Calculated properties

crystal & symmetry & case & functional & bond length r(N–W) in the defect centre [Å] \\
\hline
HfZrO₄ & Pc & N_{O}–W_{Hf} pair, polar ortho. phase, Hf and Zr (001) planes stacked alternately, O site of coordination number 3, net charge +1, C1 defect symmetry & HSE06 at r²SCAN's lattice & 1.742 \\